Calculated properties

1. BeCdSn2SbAs3 [#8], -3.6% equibiaxial strain in (001): DFT-HSE06 (remark: doubtful: the gap is so narrow that the bands may be crossed or inverted) computed band-gap energy 0.12 eV
2. W2IrNi [#123], at the lattice parameters of W2IrRh: MS-PBEl computed band-gap energy 0.00 eV
3. Ti3Pd [#139]: DFT-HSE06 computed band-gap energy 0.00 eV
4. WIn2BiO8 [#65]: vdW-DF-C09 computed band-gap energy 0.00 eV